Computed values

Compound; Space group; System; Theory; Remark; Result
CaNi2Sb2; I4/mmm, #139; lattice fixed to that of SrNi2Sb2; PBEsol+DMFT; -; "maximum dynamically screened moment of a d shell in the paramagnetic state 0.047 Bohr magnetons; maximum instantaneous local moment of a d shell 0.924 Bohr magnetons; mass enhancement factor 1.246"
CrOF2; C2/c, #15; -; PET-OMat-S (machine-learned potential); -; atomic volume 12.8 Å³ per atom
HfZrMoTiO8; P222; +1.6% uniaxial strain along [010]; MACE-MPA-0+D3(BJ) (machine-learned potential); -; atomic volume 11.0 Å³ per atom
CuFePb; P4/nmm, #129; -; DFT-PBEsol; -; "c13 64.55 GPa; c33 124.3 GPa; c44 45.80 GPa; maximum local spin moment 2.386 Bohr magnetons; orbital moment m_orb of the most strongly magnetic element 0.061 Bohr magnetons; ν_H 0.329"
Sn5Ge3O8; I4mm, #107; -; revPBE0; -; calculated bandgap energy 1.71 eV
Fe5Si; C2/m; spins ferromagnetic; OFR2; -; net magnetization 1.71 Bohr magnetons per atom
ScTaZn4; P63mc, #186; -; PET-OMAD-S (machine-learned potential); -; heat of formation -0.16 eV/atom
InSnCrCl6; P3, #143; shear strain of +1.5% between the [1-100] and [11-20] directions; rVV10; -; net magnetization 0.33 Bohr magnetons per atom
Ga3In2N4Sb; Cm, #8; -; DFT (r2SCAN); -; density of states N(E) averaged over approximately E_F ± 0.2 eV 0.112 states/eV per atom
LaAu4Ag; F-43m, #216; -; OFR2; -; heat of formation -0.49 eV/atom
C10H2F4O2Se; P-1; -; rVV10; -; heat of formation -0.46 eV/atom
Ca2MnO3; Immm, #71; +3.6% [010] uniaxial strain, lateral dimensions fixed; DFT (r2SCAN); doubtful; conduction-band effective mass 1.03 mₑ